tetragonal In2CoSc3 (P4/mmm), neutral vacancy on the scandium sublattice (V_Sc) (12-fold site), 24-site supercell, all Δμ = 0 relative to the elemental phases / r²SCAN (remark: doubtful) / ΔEf: 1.63 eV